Simulation summary

## VSi2 in P6222, C trapped at a vacancy of V
PBEsol on rescaled r2SCAN geometries results
remark: not checked against measurements
common logarithm of the vacancy content per matrix atom that puts half of the C in C–vacancy complexes at 100 °C: -11.3
common logarithm of the vacancy content per matrix atom that puts half of the C in C–vacancy complexes at 400 °C: -6.7
common logarithm of the vacancy content per matrix atom that puts half of the C in C–vacancy complexes at 800 °C: -4.6

## bilayer of H-WSeTe (Te-W-Se from the bottom) on H-WSeTe (Se-W-Te from the bottom) sliding from AbA BcB to AbA CaC stacking, sites lettered from the bottom, anions in capitals
optB86b-vdW results
remark: the same calculation in r2SCAN+rVV10 missed its lab check; sensitive to the choice of valence shells
shear domain-wall width w from the Frenkel-Kontorova (FK) model: 4.08 nm